{"formula": "the gas-phase dissociative electron attachment e⁻ + Ti(OiPr)3 → Ti(OiPr)2⁻ + OiPr", "xc": "B2GP-PLYP-D3(BJ)//ωB97X-D3(BJ)", "remark": "not checked against measurements; spin-contaminated", "0 K thermochemical threshold energy [eV]": 4.33}
{"formula": "gas-phase dissociative electron attachment e⁻ + SiCpCl3 → SiCl3⁻ + Cp", "xc": "r2SCAN-D4//ωB97X-D3(BJ)", "remark": "not checked against measurements", "0 K thermochemical threshold energy [eV]": 0.20}
{"formula": "gas-phase dissociative ionization e⁻ + nPrSH → C2H5 + CH2SH⁺ + 2 e⁻", "case": "parent molecule: 1-propanethiol", "xc": "PBE0-D3(BJ)//ωB97X-D3(BJ)", "remark": "not checked against measurements", "0 K thermochemical threshold energy [eV]": 11.03}
{"formula": "gas-phase dissociative ionization e⁻ + ZrCpF2 → ZrCpF + F⁺ + 2 e⁻", "xc": "B2GP-PLYP-D3(BJ)//ωB97X-D3(BJ)", "remark": "not checked against measurements", "0 K thermochemical threshold energy [eV]": 24.05}